DFT results

formula & system & functional & remark & isotropic hyperfine parameter A_iso of ¹⁴N [MHz] & ¹⁴N dipolar HFCC A_dip (A∥ = A_iso + 2A_dip) [MHz] & ¹⁴N NQCC [MHz] & site spin magnetisation (Voronoi-cell integration) [electrons] \\
\hline
AlN & Ca_Al-Ge_Al associate, charge -1, spin 1/2, about C1 symmetry, nucleus: N with 3 Al at 1.88 to 1.90 Å and 1 Ge at 2.00 Å, 2.0 Å from the atom with the most spin & PBEsol on HSE06 geometries & this charge is never the stable one & 69.6 & 5.40 & 1.52 & 0.130 \\